DFT results

formula, space group, case, functional, remark, result
Al₄Mg₂Sr₃, C2/m, -, PBEsol, -, volume 27 Å³/atom
PdAu2Sn4, C2/m, "(010) surface, 6.3 Å film", vdW-DF3-opt2, -, calculated band gap 0.0 eV
Pt2Pd, I4/mmm, "(110) surface, 3.9 Å film", PBEsol+DMFT, -, largest lasting moment of a d shell in the paramagnet 0.076 μB; largest instantaneous moment of a d shell 0.766 μB; mass enhancement of the quasiparticles 1.041
Al₃In₃ScN₇, Cm, -, r²SCAN, -, volume 13 Å³/atom
NbHf₂VC₄ (010) surface, C2/m, 6.3 Å thick film, PBEsol, -, surface energy 3.4 J/m2
AlCsH₂ (100) surface, Cmcm, 8.9 Å thick film, PBEsol, -, ionization potential 2.4 eV
TlGe₃SbTe₅, Cm, -, HSE06, -, calculated widest gap near the Fermi level 0.693 eV; calculated gap between filled and empty levels 0.693 eV
PdCrAs, P6̄2m, -, r²SCAN, -, density of states within about 0.4 eV of the Fermi level 0.234 states/eV per atom; spin polarisation near the Fermi level 23.35 %; largest spin moment on one atom 3.196 μB
CuAgSi4P6, Cm, -, r²SCANh, -, energy of mixing from CuSi2P3 and AgSi2P3 in the Imm2 structure 9.580 meV/atom
Nb4VGa3, I4/mcm, "(101) surface, 8.9 Å film", r²SCAN, -, work function 4.0 eV
SnGaIr₂Ba, P4/nmm, "neutral missing Ga atom, 30 atoms per supercell", r²SCAN, -, density of states within about 0.4 eV of the Fermi level 0.407 states/eV per atom
Sr2Zr3O8, C2/m, "(110) surface, 16.9 Å film", BEEF-vdW, -, electron affinity 2.2 eV
Ru₂O₅ (100) surface, C2/m, 7.7 Å thick film, WC, -, calculated band gap 0.0 eV
CaPS₃, R3̄, -, rVV10, -, volume 24 Å³/atom
CuPt₃Y₂ (101̄0) surface, P6₃/mmc, 4.7 Å thick film, HSE06, -, calculated band gap 0.0 eV
Ga₅Sc₄Ca, P4/mmm, -, r²SCAN+D3(BJ), -, volume 19 Å³/atom
Ni₃Cu₂Ti, Imm2, -, r²SCAN+rVV10, -, formation energy -0.1 eV/atom
SnPb₂Li₄GeS₄Se₄, P2, -, r²SCAN, -, electron effective mass 0.50 m_e
Rh₃Ti₂Mg, P4/mmm, "neutral Rh antisite on the Ti site, 24-atom host supercell, chemical potentials taken from the elemental phases", PBEsol, -, formation energy 1.5 eV
Ti₂Zr₅N₇, I4/mmm, -, PBEsol, -, formation energy -1.9 eV/atom
GaAg₈, I4/mmm, "neutral Ga antisite on the Ag site (next to 10 Ag and 2 Ga), Ga-rich limit, 27-atom supercell", r²SCAN-L, doubtful: it includes the strain energy of another functional's geometry, formation energy 0.0 eV
Al₃Au₂IrZrHf₂, Amm2, "neutral Hf antisite on the Al site (site 2 of 2), 36 atoms per supercell", vdW-DF-C09, -, density of states within about 0.4 eV of the Fermi level 0.525 states/eV per atom
PtSn₃S₇Se, Cm, "substitutional Sb on the S site (site 4 of 5), substitution level 1/14", rSCAN, doubtful: it includes the strain energy of another functional's geometry, substitution energy 1.6 eV
Zn₆MgO₇, R3m, "neutral missing Zn atom (site 3 of 6), 42 atoms per supercell", PBEsol, "doubtful: the moment doesn't fit the electron count, so bands are partly filled on this k-mesh", calculated widest gap near the Fermi level 0.650 eV; calculated gap between filled and empty levels 0.000 eV
Hf2PtSe4Te2, Cm, -, TASK, -, hole mass (harmonic mean over directions) 0.291 m_e
vanadium(IV) oxide (VO₂), P1̄, "(010) facet, 10.0 Å thick film", HSE06, -, magnetic moment 0.3 μB/atom
AlZrHf, P6₃/mmc, -, revTPSS, -, density of states within about 0.4 eV of the Fermi level 0.879 states/eV per atom; energy of mixing from Zr2Al and Hf2Al in the P63/mmc structure 11.31 meV/atom
La5Se4S, I4/mmm, -, r²SCAN+SOC, -, formation energy -2.3 eV/atom
Zn₃PdSr₄, Pmm2, "substitutional Au on the Zn site (site 3 of 3), substitution level 1/12", PBEsol, -, density of states within about 0.4 eV of the Fermi level 0.664 states/eV per atom
chromium phosphorus tetrasulfide (CrPS₄), C2/m, "substitutional Ge on the P site, substitution level 1/6", rVV10, -, net spin moment of the cell 17 μB; largest spin moment on one atom 2.700 μB
Nb₄Ta₃C₇, R3̄m, "substitutional Ti on the Ta site (site 2 of 2), x_Ti = 11.1%", r²SCAN, -, density of states within about 0.4 eV of the Fermi level 0.326 states/eV per atom
Zr2WMo3, R-3m, "Nb substituting for W, 1 in 4", HISS, -, density of states within about 0.4 eV of the Fermi level 0.414 states/eV per atom